{"formula": "Ru(0001), with a quarter layer of O in hcp hollows (2×2)", "case": "surface Ru atom (bonded to O and 9 Ru, and to Cl of the adsorbate; 1.1 Å below the adsorbate-free surface's top heavy atom; one of 3 alike) beside adsorbed atomic Cl, coverage 0.99 per nm²", "xc": "PBEsol ΔSCF on r2SCAN+rVV10 geometries", "Fermi-referenced Ru 3d5/2 XPS binding energy calibrated to a single measured peak [eV]": 280.21, "ΔBE(Ru 3d5/2) vs. the substrate peak [eV]": 0.21}
{"formula": "bare (110) face of RuAl", "case": "surface Ru atom (bonded to H, 6 Al and 4 Ru, and to C and Ru of the adsorbate; 0.1 Å above the adsorbate-free surface's top heavy atom) beside intact adsorbed Ru(EtCp)2, adsorption density 1.00 nm⁻²", "xc": "r2SCAN ΔSCF on r2SCAN+rVV10 geometries", "remark": "its lab check passed, but had no case like this; partly dissociated, with a bond stretched by over 18%; its calibration, in a metal, may not carry over; at best metastable, as a reacted form is lower", "Fermi-referenced Ru 3d5/2 XPS binding energy calibrated to a single measured peak [eV]": 278.97}
{"formula": "bare NiAl(110)", "case": "Ru atom (in a molecule with no bond to the surface; bonded to 10 C) of intact adsorbed Ru(EtCp)2, coverage 1.08 per nm²", "xc": "PBEsol ΔSCF on r2SCAN+rVV10 geometries", "remark": "its lab check passed, but had no case like this; its calibration, in a metal, may not carry over; the hole is probably overscreened in this small cell; a charge-transfer final state, so the main line may lie higher; less sure for a transition metal in a compound", "Fermi-referenced Ru 3d5/2 XPS binding energy calibrated to a single measured peak [eV]": 280.08}
{"formula": "bare non-crystalline InGaZnO₄", "case": "Ru atom (bonded to 10 C, and to Zn of the surface) of intact adsorbed Ru(EtCp)2, adsorption density 0.86 nm⁻²", "xc": "r2SCAN ΔSCF on r2SCAN+rVV10 geometries", "remark": "its lab check passed, but had no case like this; one small patch, and a learned potential made the glass; its calibration, in a metal, may not carry over; a bond of the surface opens; less sure for a transition metal in a compound", "Ru 3d5/2 binding energy (referenced to the vacuum level of the adsorbate-free surface, calibrated to one measured line) [eV]": 287.19}
{"formula": "Si₀.₅Ge₀.₅(100)-(2×1) with the dangling bond of every dimer atom saturated by one H", "case": "Ru atom (in C12H15Ru; bonded to H and 7 C, and to Si of the surface) of reacted (benzene)(1,3-cyclohexadiene)ruthenium (turned into C12H15Ru (with H from the slab, on Si)), adsorption density 0.82 nm⁻²", "xc": "r2SCAN ΔSCF on r2SCAN+rVV10 geometries", "remark": "its lab check passed, but had no case like this; one random arrangement of the alloy; its calibration, in a metal, may not carry over; other products may be lower; less sure for a transition metal in a compound", "Ru 3d5/2 binding energy (referenced to the vacuum level of the adsorbate-free surface, calibrated to one measured line) [eV]": 284.71}